First-principles data

When V6GaP (Pm-3) is calculated with r²SCAN, the permittivity at 633 nm (ε1) is 2.8 and the permittivity at 633 nm (ε2) is 32.